Calculated properties

LaSeO3F(001) surface (space group P21/m), 13.4 Å thick film | DFT-HSE06 | surface energy γ 0.5 J/m^2
Nb4CrN5(001) surface (space group I4/m), 4.3 Å thick film | DFT-PBEsol | surface energy γ 1.2 J/m^2
Ga2Al3Sb5(100) surface (space group I-4m2), 4.3 Å thick film | DFT (LDA) (remark: doubtful: it includes the strain energy of another functional's geometry) | surface energy γ 0.6 J/m^2
Nb2Ti3C5(100) surface (space group C2/m), 17.8 Å thick film | DFT (LDA) (remark: doubtful: it includes the strain energy of another functional's geometry) | surface energy γ 4.1 J/m^2
Mg5Cu (space group P-62m), (10-10) surface, 4.6 Å film | rVV10 (remark: doubtful: it includes the strain energy of another functional's geometry) | surface energy γ 0.8 J/m^2
Cu2CdGeS4 (space group I-42m), (100) surface, 13.6 Å film | DFT-r2SCAN | surface energy γ 0.9 J/m^2
K2Pb2AsSb(11-20) surface (space group P3m1), 4.4 Å thick film | DFT (LDA) (remark: doubtful: it includes the strain energy of another functional's geometry) | surface energy γ 0.4 J/m^2
CaNi4Si2(101) surface (space group I4/mcm), 12.7 Å thick film | PET-OMat-S (machine-learned potential) | surface energy γ 1.5 J/m^2